First-principles data

Task: estimate the r2SCAN meta-GGA result for an O atom (bonded to 3 In and 1 Zn; 3.02 Å from the defect) at interstitial H (charge -1; as H on metal; nearest metals In at 1.9 Å, In at 2.0 Å, Ga at 2.7 Å, Ga at 2.8 Å and Zn at 3.0 Å) in amorphous InGaZnO4 quenched at 3 K/ps (remark: not checked against measurements; a learned potential made the glass; usually not the lowest form at this charge; without the cell's charged background, about 0.2 eV higher per unit of positive charge; with the core hole its sign may differ).
Answer: initial-state O 1s binding-energy shift (relative to its element's mean in the defect-free film) 0.05 eV and initial-state O 1s binding-energy shift (relative to the same atom without the defect) -0.23 eV